Computed values

MACE-MPA-0 (machine-learned potential) gives substitutional Ti on the Zr site (Ti(Zr)) in zirconium monosulfide (space group P4/nmm, tetragonal) (1 in 16) a substitution energy E_sub of 0.44 eV. PBEsol gives substitutional Zn on the Pd site (Zn(Pd)) in Ca2PtPd (space group P4/mmm, tetragonal) (1 in 8) a substitution energy E_sub of 0.63 eV. PET-MAD-S 1.6 (machine-learned potential) predicts that substitutional Ge on the In site (Ge(In)) in Ti3In (space group Pm-3m, cubic) (1 in 8) has a substitution energy E_sub of -1.13 eV. r²SCAN gives substitutional Cd on the Au site (Cd(Au)) in CaAuGa6 (space group P4/mmm, tetragonal) (1 in 4) a substitution energy E_sub of 1.35 eV. r²SCAN predicts that substitutional Ni on the Mn site (Ni(Mn)) (site 2 of 2) in Mn6GaGe (space group P-6m2, hexagonal) (1 in 18) (remark: doubtful: the cells may be in different spin or electronic states, so their differences needn't come from the stated change) has a substitution energy E_sub of 0.62 eV. PBEsol gives substitutional In on the B site (In(B)) in BaBiBS4 (space group P-1, triclinic) (1 in 6) a substitution energy E_sub of 1.03 eV. LDA predicts that substitutional Na on the Hf site (Na(Hf)) in Co2HfSi2 (space group I4/mmm, tetragonal) (1 in 5) (remark: doubtful: it includes the strain energy of another functional's geometry) has a substitution energy E_sub of 2.77 eV. SevenNet-l3i5 (machine-learned potential) predicts that substitutional Sb on the Mg site (Sb(Mg)) in Cs3MgH5 (space group I4/mcm, tetragonal) (1 in 4) has a substitution energy E_sub of 0.93 eV. PBEsol gives substitutional Pd on the Au site (Pd(Au)) (11-fold site) in ZrAu3Al2 (space group P6_3/mmc, hexagonal) (1 in 18) a substitution energy E_sub of -0.68 eV. r2SCAN+D3(BJ) predicts that substitutional Na on the Ca site (Na(Ca)) in ilmenite-type calcium stannate (1 in 8) has a substitution energy E_sub of 5.44 eV. r²SCAN predicts that substitutional Pt on the Ni site (Pt(Ni)) in Nb6NiAu (space group Pm-3, cubic) (1 in 4) has a substitution energy E_sub of -1.74 eV. HSE06 gives Zn substituting for Ga (site 1 of 3) in Sr2Pd3AuGa4 (space group P-4m2) (1 in 16) (remark: doubtful: it includes the strain energy of another functional's geometry) a substitution energy E_sub of 0.30 eV.